Computed values

PBEsol run on LaYAl2In2 (#164) finished: heat of formation = -0.50 eV/atom